First-principles data

compound & case & functional & remark & result \\
\hline
gas-phase dissociation RuCpCl(CO)2⁺ → RuCp(CO)2 + Cl⁺ & - & ωB97M-V//ωB97X-D3(BJ) & not checked against measurements & dissociation energy at 0 K 8.43 eV \\
amorphous InGaZnO4 of low density (4.75 g/cm³) & O atom (neighbours Ga at 1.81 Å (which has 4 O), Zn at 1.86 Å (3 O), In at 2.44 Å (4 O); 3.69 Å from the defect) at an O vacancy holding one H (charge -1; as H on metal; the missing O was bonded to 2 In and 1 Ga; nearest metals Ga at 1.7 Å, In at 2.6 Å, Ga at 3.2 Å, Zn at 3.3 Å and In at 3.5 Å) & HSE06 ΔSCF on r2SCAN geometries & not checked against measurements; a learned potential made the glass; it may ionize in a larger cell; metals trap two of the electrons, and in HSE06 such forms are almost never as stable as charge +1; without the cell's charged background, about 0.2 eV higher per unit of positive charge & core-level O 1s binding-energy shift (relative to its element's mean in the defect-free film) -1.00 eV \\